crystal & case & method & remark & 0 K thermochemical threshold energy [eV] \\
\hline
gas-phase dissociative electron attachment e⁻ + BH2Ph → BH2⁻ + Ph & - & CCSD(T)//ωB97X-D3(BJ) & not checked against measurements; a ground state's spin is unsure & 4.87 \\
gas-phase ion-pair formation e⁻ + SiH2(iBu) → SiH(iBu)⁺ + H⁻ + e⁻ & - & PBE0-D3(BJ)//ωB97X-D3(BJ) & not checked against measurements & 9.91 \\
electron-attachment-induced cleavage of vapor-phase SiF3Cl into neutral SiF2Cl and the atomic fluorine anion & - & B2GP-PLYP-D3(BJ)//ωB97X-D3(BJ) & not checked against measurements & 3.47 \\
the gas-phase ion-pair formation e⁻ + [AlMe2Cl]2 → AlMe2Cl⁺ + AlMe2Cl⁻ + e⁻ & - & ωB97M-V//ωB97X-D3(BJ) & not checked against measurements & 10.61 \\
the gas-phase ion-pair formation e⁻ + PhOMe → Ph⁻ + OCH3⁺ (rearranged) + e⁻ & parent molecule: anisole & B2GP-PLYP-D3(BJ)//ωB97X-D3(BJ) & not checked against measurements & 10.41 \\
gas-phase dissociative ionization e⁻ + Si(nPr)Cl → SiCl⁺ + nPr + 2 e⁻ & - & ωB97M-V//ωB97X-D3(BJ) & not checked against measurements & 10.15 \\
gas-phase dissociative ionization e⁻ + W(CO)4(SMe2) → W(CO)4⁺ + Me2S + 2 e⁻ & - & r2SCAN-D4//ωB97X-D3(BJ) & not checked against measurements & 10.13 \\
gas-phase dissociative electron attachment e⁻ + SnMe2(iPr) → SnMe(iPr)⁻ + CH3 & - & B2GP-PLYP-D3(BJ)//ωB97X-D3(BJ) & not checked against measurements & 0.81 \\
gas-phase ion-pair formation e⁻ + GeEt3Cl → GeEt3⁺ + Cl⁻ + e⁻ & - & PBE0-D3(BJ)//ωB97X-D3(BJ) & not checked against measurements & 6.99 \\
the gas-phase dissociative ionization e⁻ + Ru(EtCp)Me(CO) → RuMe(CO) + EtCp⁺ + 2 e⁻ & - & PBE0-D3(BJ)//ωB97X-D3(BJ) & not checked against measurements; a ground state's spin is unsure & 11.49 \\
the gas-phase ion-pair formation e⁻ + MoCl2(NMe2) → MoCl2⁻ + NMe2⁺ + e⁻ & - & CCSD(T)//ωB97X-D3(BJ) & not checked against measurements; a ground state's spin is unsure; the ion is taken intact, though it has a lower isomer & 10.01 \\
the gas-phase dissociative electron attachment e⁻ + n-C3F7I → C2F5⁻ + CF2I & parent molecule: heptafluoro-1-iodopropane & ωB97M-V//ωB97X-D3(BJ) & not checked against measurements & 1.80 \\
gas-phase dissociative ionization e⁻ + B(NMe2) → B⁺ + NMe2 + 2 e⁻ & - & B2GP-PLYP-D3(BJ)//ωB97X-D3(BJ) & not checked against measurements & 13.60 \\
gas-phase dissociative electron attachment e⁻ + Nb(NtBu)F → NbF + NtBu⁻ & - & r2SCAN-D4//ωB97X-D3(BJ) & not checked against measurements & 4.95 \\
the gas-phase dissociative electron attachment e⁻ + In(iPr)2 → In(iPr)⁻ + iPr & - & B2GP-PLYP-D3(BJ)//ωB97X-D3(BJ) & not checked against measurements & 0.49 \\
gas-phase dissociative ionization e⁻ + BF3(NCMe) → BF2(NCMe) + F⁺ + 2 e⁻ & NCMe: acetonitrile & r2SCAN-D4//ωB97X-D3(BJ) & not checked against measurements & 23.17 \\
gas-phase ion-pair formation e⁻ + AsH2(OSiMe3) → AsH2⁻ + OSiMe3⁺ (rearranged) + e⁻ & - & PBE0-D3(BJ)//ωB97X-D3(BJ) & not checked against measurements & 8.17 \\
gas-phase dissociative ionization e⁻ + CoCl2(NCMe) → CoCl(NCMe) + Cl⁺ + 2 e⁻ & NCMe: acetonitrile & B2GP-PLYP-D3(BJ)//ωB97X-D3(BJ) & not checked against measurements & 16.06 \\
CCl2⁻ formation by electron attachment to gas-phase CFCl2 with loss of a neutral fluorine atom & - & r2SCAN-D4//ωB97X-D3(BJ) & not checked against measurements & 2.62 \\
gas-phase dissociative ionization e⁻ + AlH2(tBu) → AlH(tBu) + H⁺ + 2 e⁻ & - & ωB97M-V//ωB97X-D3(BJ) & not checked against measurements & 17.07 \\
gas-phase DI process e⁻ + BCl(NH2) → 2e⁻ + BCl⁺ + NH2 & - & ωB97M-V//ωB97X-D3(BJ) & not checked against measurements & 13.92 \\
gas-phase dissociative ionization e⁻ + TeMe(SH) → Te(SH)⁺ + CH3 + 2 e⁻ & - & CCSD(T)//ωB97X-D3(BJ) & not checked against measurements; a ground state's spin is unsure & 10.68 \\
the gas-phase dissociative electron attachment e⁻ + GeCl(OEt) → GeCl + OEt⁻ & - & B2GP-PLYP-D3(BJ)//ωB97X-D3(BJ) & not checked against measurements & 2.39 \\
gas-phase dissociative ionization e⁻ + SiH3Ph → SiH2Ph⁺ + H + 2 e⁻ & - & CCSD(T)//ωB97X-D3(BJ) & not checked against measurements & 10.64 \\